Simulation summary

Q: What does PBEsol give for monoclinic Mo2AsP3 [Cm]?
A: The volume per atom is 15 Å3/atom.

Task: estimate the PBE result for Pb substituting for Hf in HfZrCN [P4/mmm] (1 in 8).
Answer: density of states within about 0.4 eV of the Fermi energy 0.226 states/eV per atom

Task: estimate the PBE result for a (11-20)-oriented surface of trigonal AuYS2 [P3m1] (4.4 Å thick) (remark: doubtful: the cells may differ in a second way, such as a distortion that only some of them made, so their differences needn't come from the stated change).
Answer: specific surface energy 0.2 J/m²

Task: estimate the PBEsol result for trigonal HfTa2C3 [P-3m1].
Answer: density of states within about 0.2 eV of the Fermi energy 0.268 states/eV per atom

Task: estimate the PBEsol result for Li substituting for Zn (site 2 of 3) in Mg2HgZn3S6 [P3m1] (1 in 9).
Answer: ΔE_sub 0.2 eV

Q: What does r2SCAN give for a (110)-oriented surface of orthorhombic ZrSSe [Imma] (8.0 Å thick)?
A: The calculated minimum direct energy gap is 0.756 eV.

Q: What does B3LYP give for neutral Sc on the In site (site 2 of 2) in monoclinic Sc4In3N7 [C2/m] (28 atoms per supercell)?
A: The calculated widest DOS gap near the Fermi level EF is 2.731 eV and the calculated energy of the lowest unoccupied state relative to the highest occupied state is 2.731 eV.

Q: What does PBEsol give for a (11-20)-oriented surface of trigonal InAlN2 [P3m1] (9.9 Å thick)?
A: The ionization potential (IP) is 5.4 eV.

Q: What does PBEsol give for orthorhombic Ge3Si3N8 [Imm2]?
A: The CBM effective mass is 0.37 mₑ.

Q: What does HSE06@PBE give for a (11-20)-oriented surface of w-boron nitride [P63mc] (3.8 Å thick)?
A: The E_vac − E_CBM is 3.5 eV.
Measurements on BN (cubic, F-43m) find an electron affinity of -0.3 eV.

Q: What does PET-OMat-S (machine-learned potential) give for tetragonal AlIn2GaAs4 [P-42m]?
A: The volume per atom is 27 Å3/atom.

Q: What does PBEsol give for a (010)-oriented surface of monoclinic Nb4CN [P21/m] (4.7 Å thick)?
A: The density of states within about 0.2 eV of the Fermi energy is 0.878 states/eV per atom.